Within BEEF-vdW against the same structure, Heusler Pd2ZrAl (space group Fm-3m) (compare: structure) is found to have an energy in BEEF-vdW above the lower structure in its try's report of -16 meV per atom.